DFT results

Compound; Symmetry; Functional; Result
Cu2BeSiSe2S2; Pc; hybrid DFT (HSE06); "valence-band Nv*K* at the HSE06 level 1.1; smallest eigenvalue of the HSE06 hole effective mass tensor 0.48 m0; mh* in the heaviest direction (HSE06) 1.91 m0; smallest HSE06-calculated vertical energy distance from the hole band to the next band near the VB edge 0.06 eV; assured hole Fermi surface complexity factor (HSE06) 1.1; assured m*_DOS,h (HSE06) 0.98 m0"
NiAs-type magnesium selenide; -; hybrid DFT (HSE06); "valence-band Nv*K* at the HSE06 level 0.9; smallest eigenvalue of the HSE06 hole effective mass tensor 0.87 m0; mh* in the heaviest direction (HSE06) 2.30 m0; smallest HSE06-calculated vertical energy distance from the hole band to the next band near the VB edge 0.07 eV; assured hole Fermi surface complexity factor (HSE06) 0.9; assured m*_DOS,h (HSE06) 1.05 m0"
Mg2ZnTe3; Imm2; hybrid DFT (HSE06); "valence-band Nv*K* at the HSE06 level 1.5; smallest eigenvalue of the HSE06 hole effective mass tensor 0.61 m0; mh* in the heaviest direction (HSE06) 0.86 m0; smallest HSE06-calculated vertical energy distance from the hole band to the next band near the VB edge 0.02 eV; assured hole Fermi surface complexity factor (HSE06) 1.5; assured m*_DOS,h (HSE06) 0.94 m0"
Mg2ZnBeTe4; I-42m; hybrid DFT (HSE06); "valence-band Nv*K* at the HSE06 level 0.9; smallest eigenvalue of the HSE06 hole effective mass tensor 0.60 m0; mh* in the heaviest direction (HSE06) 0.80 m0; smallest HSE06-calculated vertical energy distance from the hole band to the next band near the VB edge 0.06 eV; assured hole Fermi surface complexity factor (HSE06) 0.9; assured m*_DOS,h (HSE06) 0.59 m0"
Ag2BeGeSe4; I-4; hybrid DFT (HSE06); "valence-band Nv*K* at the HSE06 level 1.2; smallest eigenvalue of the HSE06 hole effective mass tensor 0.43 m0; mh* in the heaviest direction (HSE06) 0.73 m0; smallest HSE06-calculated vertical energy distance from the hole band to the next band near the VB edge 0.20 eV; assured hole Fermi surface complexity factor (HSE06) 1.2; assured m*_DOS,h (HSE06) 0.67 m0"
Al3AsS3; Pc; hybrid DFT (HSE06); "valence-band Nv*K* at the HSE06 level 2.4; smallest eigenvalue of the HSE06 hole effective mass tensor 1.42 m0; mh* in the heaviest direction (HSE06) 9.03 m0; smallest HSE06-calculated vertical energy distance from the hole band to the next band near the VB edge 0.10 eV; assured hole Fermi surface complexity factor (HSE06) 1.1; assured m*_DOS,h (HSE06) 2.59 m0"
Al3PSe3; Pmm2; hybrid DFT (HSE06); "valence-band Nv*K* at the HSE06 level 3.7; smallest eigenvalue of the HSE06 hole effective mass tensor 0.32 m0; mh* in the heaviest direction (HSE06) 39.07 m0; smallest HSE06-calculated vertical energy distance from the hole band to the next band near the VB edge 0.95 eV; assured hole Fermi surface complexity factor (HSE06) 3.1; assured m*_DOS,h (HSE06) 1.74 m0"
Mg23ZnSb4As4N8; P4/mmm; hybrid DFT (HSE06); "valence-band Nv*K* at the HSE06 level 1.4; smallest eigenvalue of the HSE06 hole effective mass tensor 0.36 m0; mh* in the heaviest direction (HSE06) 0.72 m0; smallest HSE06-calculated vertical energy distance from the hole band to the next band near the VB edge 0.03 eV; assured hole Fermi surface complexity factor (HSE06) 1.4; assured m*_DOS,h (HSE06) 0.52 m0"
CuPt-ordered GaAlAs2; R3m; hybrid DFT (HSE06); "valence-band Nv*K* at the HSE06 level 1.4; smallest eigenvalue of the HSE06 hole effective mass tensor 0.43 m0; mh* in the heaviest direction (HSE06) 0.58 m0; smallest HSE06-calculated vertical energy distance from the hole band to the next band near the VB edge 0.02 eV; assured hole Fermi surface complexity factor (HSE06) 1.4; assured m*_DOS,h (HSE06) 0.59 m0"
In3PS3; Pmn21; hybrid DFT (HSE06); "valence-band Nv*K* at the HSE06 level 2.5; smallest eigenvalue of the HSE06 hole effective mass tensor 0.52 m0; smallest HSE06-calculated vertical energy distance from the hole band to the next band near the VB edge 0.03 eV; assured hole Fermi surface complexity factor (HSE06) 2.5; assured m*_DOS,h (HSE06) 2.51 m0"
stannite Cu2HgGeS4; I-42m; hybrid DFT (HSE06); "valence-band Nv*K* at the HSE06 level 1.2; smallest eigenvalue of the HSE06 hole effective mass tensor 0.67 m0; mh* in the heaviest direction (HSE06) 0.79 m0; smallest HSE06-calculated vertical energy distance from the hole band to the next band near the VB edge 0.02 eV; assured hole Fermi surface complexity factor (HSE06) 1.2; assured m*_DOS,h (HSE06) 0.82 m0"
Ag2SnCl4; Fmm2; hybrid DFT (HSE06); "valence-band Nv*K* at the HSE06 level 1.2; smallest eigenvalue of the HSE06 hole effective mass tensor 0.38 m0; mh* in the heaviest direction (HSE06) 1.53 m0; smallest HSE06-calculated vertical energy distance from the hole band to the next band near the VB edge 0.62 eV; assured hole Fermi surface complexity factor (HSE06) 1.2; assured m*_DOS,h (HSE06) 0.59 m0"
ZnBeS2; Pmc21; hybrid DFT (HSE06); "valence-band Nv*K* at the HSE06 level 2.0; smallest eigenvalue of the HSE06 hole effective mass tensor 0.34 m0; mh* in the heaviest direction (HSE06) 13.64 m0; smallest HSE06-calculated vertical energy distance from the hole band to the next band near the VB edge 0.25 eV; assured hole Fermi surface complexity factor (HSE06) 2.0; assured m*_DOS,h (HSE06) 1.32 m0"
CdBeSe2; P41212; hybrid DFT (HSE06); "valence-band Nv*K* at the HSE06 level 1.0; smallest eigenvalue of the HSE06 hole effective mass tensor 0.86 m0; mh* in the heaviest direction (HSE06) 1.29 m0; smallest HSE06-calculated vertical energy distance from the hole band to the next band near the VB edge 0.06 eV; assured hole Fermi surface complexity factor (HSE06) 1.0; assured m*_DOS,h (HSE06) 0.94 m0"
MgZnTe2; P-4m2; hybrid DFT (HSE06); "valence-band Nv*K* at the HSE06 level 1.3; smallest eigenvalue of the HSE06 hole effective mass tensor 0.66 m0; mh* in the heaviest direction (HSE06) 0.68 m0; smallest HSE06-calculated vertical energy distance from the hole band to the next band near the VB edge 0.02 eV; assured hole Fermi surface complexity factor (HSE06) 1.3; assured m*_DOS,h (HSE06) 0.80 m0"
CaMg2Te3; Pnnm; hybrid DFT (HSE06); "valence-band Nv*K* at the HSE06 level 1.0; smallest eigenvalue of the HSE06 hole effective mass tensor 0.55 m0; mh* in the heaviest direction (HSE06) 3.47 m0; smallest HSE06-calculated vertical energy distance from the hole band to the next band near the VB edge 0.00 eV; assured hole Fermi surface complexity factor (HSE06) 1.0; assured m*_DOS,h (HSE06) 0.87 m0"